DFT results

## amorphous Ga-Zn oxide (Ga:Zn = 1:1), Zn atom (neighbours O at 1.91, 2.07, 2.21 and 2.24 Å; H at 1.68 Å; nearest metal Zn at 2.64 Å; 1.68 Å from the defect) at interstitial H (charge -1; as H on metal; nearest metals Zn at 1.7 Å, Zn at 1.7 Å, Ga at 2.6 Å, Ga at 3.0 Å and Zn at 3.4 Å)
r2SCAN results
remark: not checked against measurements; a learned potential made the glass; the structure isn't a minimum in HSE06; usually not the lowest form at this charge; without the cell's charged background, about 0.2 eV higher per unit of positive charge; with the core hole its sign may differ
initial-state Zn 1s binding energy relative to the average for zinc in the defect-free film: 0.44 eV
initial-state Zn 1s core-level shift (CLS) from the same atom's binding energy in the pristine structure: 0.12 eV

## amorphous GaZnO_x (Ga/Zn = 1/2), Zn atom (bonded to 4 O; 3.61 Å from the defect) at an O vacancy holding two H (charge +2; as one H on metal and a hydroxyl; the missing O was bonded to 2 Ga and 1 Zn; nearest metals Ga at 1.9 Å, Ga at 1.9 Å, Ga at 2.9 Å, Zn at 3.0 Å and Zn at 3.3 Å)
r2SCAN results
remark: not checked against measurements; a learned potential made the glass; without the cell's charged background, about 0.2 eV higher per unit of positive charge; with the core hole its sign may differ
initial-state Zn 1s binding energy relative to the average for zinc in the defect-free film: 0.17 eV
initial-state Zn 1s core-level shift (CLS) from the same atom's binding energy in the pristine structure: 0.05 eV

## amorphous GaZnO_x (Ga/Zn = 1/5), Zn atom (bonded to 4 O; 4.00 Å from the defect) at interstitial H (charge -1; as H on metal; nearest metals Zn at 1.6 Å, Zn at 1.7 Å, Zn at 2.7 Å, Zn at 2.9 Å and Zn at 3.0 Å)
r2SCAN results
remark: not checked against measurements; a learned potential made the glass; usually not the lowest form at this charge; includes a lasting rearrangement of the glass; without the cell's charged background, about 0.2 eV higher per unit of positive charge; with the core hole its sign may differ
initial-state Zn 1s binding energy relative to the average for zinc in the defect-free film: -0.63 eV
initial-state Zn 1s core-level shift (CLS) from the same atom's binding energy in the pristine structure: -0.45 eV

## amorphous In-Zn oxide (In:Zn = 1:5), Zn atom (bonded to 4 O; 3.99 Å from the defect) at interstitial H (charge -1; as a hydroxyl; nearest metals Zn at 2.4 Å, Zn at 2.5 Å, Zn at 2.7 Å, Zn at 2.8 Å and In at 2.8 Å)
r2SCAN results
remark: not checked against measurements; a learned potential made the glass; it may ionize in a larger cell; metals trap two of the electrons, and in HSE06 such forms are almost never as stable as charge +1; includes a lasting rearrangement of the glass; without the cell's charged background, about 0.2 eV higher per unit of positive charge; with the core hole its sign may differ
initial-state Zn 1s binding energy relative to the average for zinc in the defect-free film: 0.38 eV
initial-state Zn 1s core-level shift (CLS) from the same atom's binding energy in the pristine structure: 0.29 eV